Computed values

r2SCAN predicts that ordered Ta0.5Nb0.5Rh3 [P4/mmm, no. 123] has a volume of 14 Å³ per atom. PBEsol gives Y4BiSb3 [Cmmm, no. 65] (2 GPa) a volume of 28 Å³ per atom.